hexagonal BN, vacancy-silicon pair (VN–SiB), at the measured lattice, charge -2 by r²SCAN (remark: such values missed their lab check, which had only other elements) → initial-state chemical shift of the boron 1s binding energy for one atom 1.9 Å from the centre of the defect, referenced to the perfect lattice -3.27 eV, initial-state chemical shift of the boron 1s binding energy for one atom 2.0 Å from the centre of the defect, referenced to the perfect lattice -3.31 eV, initial-state chemical shift of the boron 1s binding energy for one atom 2.3 Å from the centre of the defect, referenced to the perfect lattice -2.19 eV, initial-state B 1s core-level binding-energy shift relative to the perfect crystal, averaged over 2 atoms 2.7 Å from the defect center -2.24 eV, initial-state B 1s ΔBE referenced to the defect-free host (1 atom, distance to defect center 3.1 Å, algebraic minimum over 2 nonequivalent sites at that distance) -1.81 eV, initial-state B 1s core-level shift (CLS, binding-energy scale) from pristine bulk for one atom in the shell 3.1 Å from the defect center, higher in value of the shell's 2 site classes -1.75 eV